Simulation summary

a P-3m1 hexagonal La2O3 (01-11) film, free-standing, 6 cation layers (indexed on a 3.9 × 3.9 × 6.1 Å cell, 2×1 cell, with 3 HF taken up on each face per 55 Å² cell) was studied in one-shot HSE06 on r²SCAN+rVV10 orbitals and geometries (remark: not checked against measurements; sensitive to the arrangement of H; the k-mesh can miss a band edge), where its VBM depth below the mean vacuum level of the two faces equals 6.43 eV, its depth of the conduction band minimum below the vacuum level, averaged over both faces equals 0.95 eV and its theoretical band gap Eg (counting any surface states) equals 5.48 eV.
Within r²SCAN+rVV10, a freestanding polar orthorhombic (Pmn2_1) HfO2 (100) slab with 8 cation layers (indexed on a 3.4 × 5.1 × 3.8 Å cell, with 2 H2O taken up on each face per 39 Å² cell) (remark: the same calculation in HSE06 missed its lab check; sensitive to the arrangement of H; the k-mesh can miss a band edge) is found to have an IP (bulk VBM, average of both sides) of 6.92 eV.
a free-standing (101) film of 8 cation layers cut from polar orthorhombic (Pca21) Hf0.5Zr0.5O2 (polar axis c, Hf and Zr in alternate planes, at +1.5% biaxial strain, with 1 × (OH⁻ added on the positive face and H⁺ added on the negative face) per 38 Å² cell) was studied in r²SCAN+rVV10 (remark: the same calculation in HSE06 missed its lab check; sensitive to the arrangement of H; the k-mesh can miss a band edge), where its bulk-referenced IP on the positive side of the polarization equals 7.44 eV and its E_vac − E_VBM(bulk) at the negative polar surface equals 5.91 eV.
a free-standing brookite TiO2 nanosheet with (210) faces and 4 cation layers (indexed on a 9.2 × 5.4 × 5.1 Å cell, with 4 HF taken up on each face per 73 Å² cell) was studied in r²SCAN+rVV10 (remark: the same calculation in HSE06 missed its lab check; sensitive to the arrangement of H; the k-mesh can miss a band edge), where its IP (bulk VBM, average of both sides) equals 7.75 eV.